[r²SCAN] amorphous Ta61Zr39 oxide (remark: a learned potential made the glass): low-frequency dielectric constant = 20.5
[r2SCAN with HSE06's shift] amorphous Si91C9 (mass density 2.293 g cm⁻³) (remark: a learned potential made the glass; this method failed a lab check: refractive index): refractive index at 633 nm = 4.017
[r2SCAN+rVV10] amorphous 71SiO2-29Al2O3 (mol%) (remark: a learned potential made the glass): mass density = 2.572 g/cm^3, Young modulus = 87.5 GPa, mean coordination of the cations = 4.16, average bond length = 1.701 Å, energy of formation from the elements = -3.03 eV/atom
[r2SCAN+rVV10] amorphous Ge38Ga19Se43 (remark: a learned potential made the glass): mass density = 4.910 g/cm^3, Young modulus = 42.4 GPa, mean coordination number = 3.35, average bond length = 2.482 Å, energy of formation from the elements = -0.239 eV/atom